First-principles data

Q: What does r²SCAN+U give for CsFeSiO4 [Pna21]?
A: The bulk modulus B is 44 GPa.

Task: estimate the r²SCAN+D4 result for TiS3 [P21/m].
Answer: bulk modulus B 41 GPa